{"compound": "P6_3/mmc GaS(0001) grown on P6_3/mmc WSe2(0001)", "method": "r2SCAN+rVV10", "ideal work of separation [J m-2]": 0.251, "closest atomic contact across the interface [Å]": 3.54, "interfacial dipole energy [eV]": -0.00931}
{"compound": "tetragonal MnTiN2", "space_group": "P4/mmm, tetragonal", "method": "DFT-r2SCAN", "bulk elastic modulus [GPa]": 241}
{"compound": "film of R-3m RbHoSe2(10-11) on Fd-3m Si(100)", "method": "r2SCAN+rVV10 with HSE06 band edges", "remark": "4f levels left out", "hole barrier from the film into the substrate [eV]": -1.12, "electron barrier from the substrate into the film [eV]": 0.332}
{"compound": "film of P4/nmm PrOCl(001) on P4/nmm NdOCl(001)", "method": "r2SCAN+rVV10 with HSE06 band edges", "remark": "4f levels left out", "hole barrier from the film into the substrate [eV]": -0.0869, "electron barrier from the substrate into the film [eV]": -0.134}